Task: estimate the PET-MAD-S 1.6 (machine-learned potential) result for a 2D sheet of ordered PbS0.5Se0.5 (biaxially strained in plane by +1%).
Answer: strain energy per atom 1.890 meV atom⁻¹ and mean in-plane stress (σxx + σyy)/2 (negative in compression) 0.636 N/m

Task: estimate the PBE+U result for cubic perovskite lead hafnate.
Answer: polycrystalline shear modulus in the Voigt-Reuss-Hill approximation 84.64 GPa, isotropic Young's modulus in the Voigt–Reuss–Hill (VRH) scheme 216.2 GPa, stiffness matrix element C11 312.1 GPa, stiffness matrix element C12 86.94 GPa and stiffness matrix element C44 69.83 GPa

Task: estimate the DFT (PBE) result for GeTiO4 (Cmmm).
Answer: lowest zone-centre optic mode frequency (negative when imaginary) 66.49 cm^-1

Q: What does DFT (PBE) give for CuPt-ordered In2AsSb (R3m)?
A: The a is 4.536 Å, the c-axis lattice parameter is 22.24 Å, the volumetric mass density is 5.359 g/cm^3 and the mean nearest-neighbour (NN) spacing is 2.730 Å.

Task: estimate the DFT (PBE) result for Ta2NbVC3 (R3m) (remark: doubtful: it includes the strain energy of another functional's geometry).
Answer: formation energy -0.65 eV atom⁻¹

Task: estimate the SevenNet-0 (machine-learned potential) result for HfSnS4 (P-4m2).
Answer: volume 21.3 Å³/atom

Task: estimate the PBE+U result for CaLuVO4 (Aem2).
Answer: calculated band gap on the k-point mesh, which may exceed the true gap (0 if below 0.1 eV) 1.87 eV

Q: What does DFT (PBEsol) give for Fe2W (P63/mmc) (remark: doubtful)?
A: The volume is 11.9 Å³/atom.

Task: estimate the DFT (PBE) result for InAlPSb (Pmm2).
Answer: lowest zone-centre optic mode frequency (negative when imaginary) 64.47 cm^-1

Q: What does MACE-MPA-0 (machine-learned potential) give for C15 ZrFe2 (under uniaxial strain of -0.75% in the [110] direction)?
A: The strain energy per atom is 0.444 meV atom⁻¹ and the σ (uniaxial, tension positive) is -1.282 GPa.

Task: estimate the DFT (PBEsol) result for Li4Cd2CS2 (P4/mmm) (at 1.5 GPa) (remark: doubtful).
Answer: density of electronic states g(E) within roughly 0.2 eV on either side of the Fermi level 0.218 states/eV per atom

Q: What does DFT (LDA) give for MoCoNi (I4mm)?
A: The density of states at the Fermi level is 1.266 states/eV per atom, the mean Fermi velocity ⟨vF⟩ is 2.784 10⁵ m/s, the near-EF spin polarization is -16.75 % and the largest single-site spin moment (m_max) is 0.616 Bohr magnetons.

Task: estimate the MACE-MPA-0 (machine-learned potential) result for TaAu7 (Im-3m) (remark: without LO-TO splitting).
Answer: highest-frequency Γ mode without LO–TO splitting 140 cm^-1

Q: What does rev-vdW-DF2 give for ordered W0.25Mo0.75O3 (Pm) (under uniaxial strain of +1.2% in the [100] direction)?
A: The electron effective mass is 1.02 m_0.

Task: estimate the DFT (PBEsol) result for PbCdTe2 (Pmn21).
Answer: polycrystalline shear modulus in the Voigt-Reuss-Hill approximation 10.85 GPa and isotropic Young's modulus in the Voigt–Reuss–Hill (VRH) scheme 26.20 GPa

Task: estimate the DFT (PBE) result for ordered GaSb0.75P0.25 (P-43m) (using the Ga4As3P cell parameters).
Answer: calculated bandgap 0.18 eV

Q: What does PBE+D3(BJ) give for NbReS4 (P-6m2)?
A: The volume is 17.7 Å³/atom.

Q: What does PBEsol+SOC give for GaAl2 (P-3m1)?
A: The density of electronic states g(E) within roughly 0.2 eV on either side of the Fermi level is 0.391 states/eV per atom and the mean Fermi velocity ⟨vF⟩ is 14.35 10⁵ m/s.

Q: What does DFT (PBEsol) give for ordered Mg0.5Hg0.5Te (P4/mmm)?
A: The volume is 26.7 Å³/atom.

Task: estimate the DFT (PBE) result for NbMoN2 (P-6m2) (10 GPa).
Answer: density of electronic states g(E) within roughly 0.2 eV on either side of the Fermi level 0.439 states/eV per atom and mean Fermi velocity ⟨vF⟩ 4.956 10⁵ m/s

Task: estimate the DFT (PBEsol) result for tiemannite (mercuric selenide) (+2.4% equibiaxial strain in (111)).
Answer: strain energy per atom 8.457 meV atom⁻¹ and mean in-plane stress σ∥ (positive = tensile) 1.988 GPa

Task: estimate the HSE06@PBE result for aluminium niobate (AlNbO4) (P21/c) (6 GPa).
Answer: calculated smallest valence-to-conduction band gap at the same k-point 4.283 eV

Q: What does DFT (r2SCAN) give for BaIrAgIn2 (I4mm) (under uniaxial strain of -1% in the [110] direction)?
A: The density of electronic states g(E) within roughly 0.2 eV on either side of the Fermi level is 0.565 states/eV per atom, the strain energy per atom is 0.351 meV atom⁻¹ and the σ (uniaxial, tension positive) is -0.383 GPa.

Task: estimate the DFT (PBEsol) result for a sheet of LaOBiS2 (+3% biaxial strain in its plane).
Answer: E_vac − E_VBM 5.51 eV